[r2SCAN meta-GGA] orthorhombic RhCu5 (No. 65): mean Bader effective charge Q_B of Rh = -0.39 e, mean Bader effective charge Q_B of Cu = 0.08 e
[r2SCAN meta-GGA] tetragonal Rb2NaHgF6 (No. 139): mean Bader effective charge Q_B of Rb = 0.91 e, mean Bader effective charge Q_B of Na = 0.90 e, mean Bader effective charge Q_B of Hg = 1.58 e, mean Bader effective charge Q_B of F = -0.72 e
[r2SCAN+rVV10] monoclinic Tl4PaSe4 (No. 12): mean Bader effective charge Q_B of Tl = 0.49 e, mean Bader effective charge Q_B of Pa = 2.08 e, mean Bader effective charge Q_B of Se = -1.01 e
[r2SCAN+U] monoclinic PuP4O12 (No. 12): mean Bader effective charge Q_B of Pu = 2.84 e, mean Bader effective charge Q_B of P = 3.90 e, mean Bader effective charge Q_B of O = -1.54 e
[r2SCAN+rVV10] triclinic C10H4Cl2N2S (No. 2): mean Bader effective charge Q_B of C = 0.16 e, mean Bader effective charge Q_B of H = 0.07 e, mean Bader effective charge Q_B of N = -1.38 e, mean Bader effective charge Q_B of S = 1.36 e, mean Bader effective charge Q_B of Cl = -0.21 e
[r2SCAN meta-GGA] Sr2MgAg16 (R3m): mean Bader effective charge Q_B of Sr = 1.43 e, mean Bader effective charge Q_B of Mg = 1.48 e, mean Bader effective charge Q_B of Ag = -0.27 e
[r2SCAN meta-GGA] orthorhombic Y3Sn7 (No. 65): mean Bader effective charge Q_B of Y = 1.56 e, mean Bader effective charge Q_B of Sn = -0.67 e
[r2SCAN meta-GGA] LaYRu (P21/c): mean Bader effective charge Q_B of La = 1.02 e, mean Bader effective charge Q_B of Y = 1.32 e, mean Bader effective charge Q_B of Ru = -2.34 e